Computed values

short-circuited W(110)/ZrO2(001)/W(110) capacitor with a polar Pca2_1 film, 8 cation planes thick, bcc W strained to fit the film, abrupt single-domain model, polarization counted from cubic fluorite, with 1 O removed for each outermost cation at its top interface, polarized toward the top interface
functional: TASK on r2SCAN+rVV10 geometries
remark: not checked against measurements
normal component of the electric field within the film (negative if directed against the polarisation): -6.0 MV/cm

uncovered (100) face of copper, N atom (in C6H18N3Sn; bonded to 2 C and Sn, and to Cu of the surface) of reacted Sn(NMe2)4 (split into C6H18N3Sn (on Cu) and C2H6N (on Cu)), coverage 0.99 per nm²
functional: RPBE ΔSCF on r2SCAN+rVV10 geometries
remark: its lab check passed, but had no case like this; other products may be lower
E_B(N 1s) (E_F = 0, calibrated to one experimental line): 398.06 eV